Calculated properties

InGaZnO<sub>4</sub> in the amorphous state, O atom (bonded to 2 In, 1 Ga and 1 Zn; 3.46 Å from the defect) at interstitial H (charge +1; as a hydroxyl; nearest metals Ga at 2.5 Å, Zn at 2.6 Å, Zn at 2.7 Å, In at 2.7 Å and Zn at 3.1 Å) by r²SCAN (remark: not checked against measurements; a learned potential made the glass; without the cell's charged background, about 0.2 eV higher per unit of positive charge; with the core hole its sign may differ) → initial-state O 1s binding-energy shift (relative to its element's mean in the defect-free film) 0.38 eV, initial-state O 1s binding-energy shift (relative to the same atom without the defect) 0.12 eV